Within r2SCAN meta-GGA, tetragonal Hf₂SbAsBi₂ in #99 (remark: doubtful) is found to have an electronic density of states near the Fermi level (within about 0.4 eV) of 0.236 states/eV per atom. Within r2SCAN meta-GGA, monoclinic Ni₂CuPt₃Nb₆ in #12 (external pressure of 20 GPa) is found to have an electronic density of states near the Fermi level (within about 0.4 eV) of 0.575 states/eV per atom. monoclinic SnNi₁₀Sb in #12 was studied in WC, where its electronic density of states near the Fermi level (within about 0.4 eV) equals 1.393 states/eV per atom. Within DFT-LDA, cubic InBaO₃ in #221 is found to have an electronic density of states near the Fermi level (within about 0.4 eV) of 0.825 states/eV per atom. Within HSE06 hybrid DFT, NiRu3Cu8 in P-3m1 is found to have an electronic density of states near the Fermi level (within about 0.4 eV) of 0.384 states/eV per atom. Within DFT-LDA, orthorhombic Ag₂Y₂Te in #38 is found to have an electronic density of states near the Fermi level (within about 0.4 eV) of 0.865 states/eV per atom. Within vdW-DF, tetragonal MgSrBa₂O in #123 is found to have an electronic density of states near the Fermi level (within about 0.4 eV) of 0.728 states/eV per atom, a VRH shear modulus G of 16.95 GPa, an isotropic Young's modulus in the Voigt–Reuss–Hill (VRH) scheme of 43.41 GPa, a frequency of the highest optical mode at Γ in the computed cell of 262.3 cm-1, a ν (Hill average) of 0.280 and a longitudinal sound velocity vl (polycrystalline) of 3.766 km/s. Within rSCAN, tetragonal InAlHf₂Sc₄C₂ in #139 is found to have an electronic density of states near the Fermi level (within about 0.4 eV) of 0.385 states/eV per atom. monoclinic Al₃Te₂Se in #12 was studied in AM05, where its electronic density of states near the Fermi level (within about 0.4 eV) equals 0.405 states/eV per atom. La2AuAg3 in Pmm2 was studied in HSE06 hybrid DFT, where its electronic density of states near the Fermi level (within about 0.4 eV) equals 0.610 states/eV per atom. Within DFT (PBEsol), orthorhombic Ta₃CN₂ in #46 is found to have an electronic density of states near the Fermi level (within about 0.4 eV) of 0.234 states/eV per atom. Within r2SCAN meta-GGA, trigonal PtNi₂Ba₂ in #164 is found to have an electronic density of states near the Fermi level (within about 0.4 eV) of 0.797 states/eV per atom, a frequency of the highest optical mode at Γ in the computed cell of 197.8 cm-1 and a mixing energy relative to Ba₂Ni₃ and Ba₂Pt₃ in the P-3m1 structure of -83.51 meV atom⁻¹. trigonal Al₃PdCo₂ in #164 was studied in vdW-DF2, where its electronic density of states near the Fermi level (within about 0.4 eV) equals 0.487 states/eV per atom, its spin polarisation near the Fermi level equals 3.48 %, its largest local magnetic moment (spin contribution) equals 0.666 μB and its mixing energy relative to PdAl and CoAl in the Pm-3m structure equals 65.57 meV atom⁻¹. Within r2SCAN+SOC, monoclinic Rh₂Ir₂Fe in #8 (remark: not the ground state) is found to have an electronic density of states near the Fermi level (within about 0.4 eV) of 0.923 states/eV per atom, a largest local magnetic moment (spin contribution) of 3.244 μB and a maximum absolute m_orb over all atomic sites of 0.077 μB. rhombohedral WNb₂TaO₆ in #146 was studied in r2SCAN+D3(BJ)-ATM, where its electronic density of states near the Fermi level (within about 0.4 eV) equals 0.565 states/eV per atom. Within HSE06 hybrid DFT, AgAuGa4 in P4/mmm is found to have an electronic density of states near the Fermi level (within about 0.4 eV) of 0.267 states/eV per atom. rhombohedral Cu₃SbTeS₃ in #160 was studied in DFT (PBEsol), where its electronic density of states near the Fermi level (within about 0.4 eV) equals 0.458 states/eV per atom, its VRH shear modulus G equals 16.66 GPa, its isotropic Young's modulus in the Voigt–Reuss–Hill (VRH) scheme equals 46.18 GPa, its frequency of the highest optical mode at Γ in the computed cell equals 291.8 cm-1, its mixing energy relative to Cu₃SbS₄ and Cu₃SbTe₄ in the P-43m structure equals 32.83 meV atom⁻¹ and its ν (Hill average) equals 0.386. Within DFT (PBEsol), monoclinic Al₂GaNAs₂ in #8 (remark: doubtful: it relaxed to a cell whose proportions differ from the given one's by over 8%) is found to have an electronic density of states near the Fermi level (within about 0.4 eV) of 0.108 states/eV per atom. orthorhombic MoWTi₂S₂Se₆ in #25 ((010) biaxial strain, ε = -2%) was studied in r2SCAN+D3(BJ), where its electronic density of states near the Fermi level (within about 0.4 eV) equals 0.472 states/eV per atom, its strain energy equals 10.97 meV atom⁻¹ and its mean in-plane stress σ∥ (positive = tensile) equals -4.451 GPa. Within r2SCAN meta-GGA, tetragonal CoRuY₄ in #97 is found to have an electronic density of states near the Fermi level (within about 0.4 eV) of 0.971 states/eV per atom. Within HSE12s, tetragonal SnMnIn in #129 is found to have an electronic density of states near the Fermi level (within about 0.4 eV) of 0.294 states/eV per atom, a spin polarisation near the Fermi level of 3.65 % and a largest local magnetic moment (spin contribution) of 4.574 μB. Within DFT (PBEsol), triclinic W₁₀NbTa in #2 is found to have an electronic density of states near the Fermi level (within about 0.4 eV) of 0.405 states/eV per atom, a VRH shear modulus G of 141.4 GPa, an isotropic Young's modulus in the Voigt–Reuss–Hill (VRH) scheme of 366.7 GPa, a frequency of the highest optical mode at Γ in the computed cell of 253.4 cm-1, a mixing energy relative to TaW₅ and NbW₅ in the C2/m structure of 0.100 meV atom⁻¹ and a ν (Hill average) of 0.297. Within DFT (PBEsol), orthorhombic Fe₂Mn₄Si₅Ge in #44 is found to have an electronic density of states near the Fermi level (within about 0.4 eV) of 0.618 states/eV per atom, a spin polarisation near the Fermi level of -4.63 %, a frequency of the highest optical mode at Γ in the computed cell of 459.4 cm-1, a largest local magnetic moment (spin contribution) of 1.727 μB and a mixing energy relative to Mn₂FeGe₃ and Mn₂FeSi₃ in the Cmmm structure of 12.29 meV atom⁻¹. monoclinic SnGdO in #12 was studied in DFT (PBEsol), where its electronic density of states near the Fermi level (within about 0.4 eV) equals 1.239 states/eV per atom, its VRH shear modulus G equals 35.83 GPa, its isotropic Young's modulus in the Voigt–Reuss–Hill (VRH) scheme equals 92.89 GPa, its frequency of the highest optical mode at Γ in the computed cell equals 419.9 cm-1, its largest local magnetic moment (spin contribution) equals 6.772 μB and its ν (Hill average) equals 0.296.